Simulation summary

Within r2SCAN+rVV10, a (001)-oriented surface of MoO<sub>2</sub> (molybdenum dioxide) [Fd-3m] (6.1 Å thick film) is found to have a density of states within about 0.2 eV of the Fermi level of 0.350 states/eV per atom.

Within PW91, the Heusler MnRh<sub>2</sub>Ge (110) surface (6.4 Å thick film) is found to have a density of states within about 0.2 eV of the Fermi level of 0.720 states/eV per atom, a spin polarisation near the Fermi level of 18.49 % and a largest spin moment on one atom of 4.169 μB.

Within DFT (PBE), a (11-20)-oriented surface of platinum telluride PtTe [R-3m] (5.9 Å thick film) is found to have a density of states within about 0.2 eV of the Fermi level of 0.613 states/eV per atom.

Within DFT (LDA), a (10-10)-oriented surface of titanium molybdenum nitride TiMoN<sub>2</sub> [P-3m1] (9.8 Å thick film) is found to have a density of states within about 0.2 eV of the Fermi level of 0.443 states/eV per atom.

A (001)-oriented surface of tungsten iridium oxide WIrO<sub>4</sub> [P2<sub>1</sub>/c] (5.2 Å thick film) was studied in DFT (PBEsol), where its density of states within about 0.2 eV of the Fermi level equals 0.569 states/eV per atom.

the tantalum tungsten molybdenum phosphide TaWMoP<sub>3</sub> [Amm2] was studied in DFT (PBEsol), where its density of states within about 0.2 eV of the Fermi level equals 0.416 states/eV per atom, its shear modulus (Hill average) equals 141.2 GPa and its Young's modulus (Hill average) equals 353.1 GPa.

Within DFT (PBE), the MnP-type zirconium monotelluride (010) surface [Pnma] (7.6 Å thick film) is found to have a density of states within about 0.2 eV of the Fermi level of 0.679 states/eV per atom.

A (0001) thin film of Ag (elemental silver) (ca. 7 Å thick, outermost silver exchanged for gold) was studied in DFT (PBE), where its density of states within about 0.2 eV of the Fermi level equals 0.304 states/eV per atom.